{"compound": "elemental silicon", "space_group": "C2/m, #12", "system": "neutral Si vacancy (site 4 of 4), 48-atom cell, from the pure elements", "method": "LDA", "remark": "doubtful: it includes the strain energy of another functional's geometry", "formation energy [eV]": 3.2}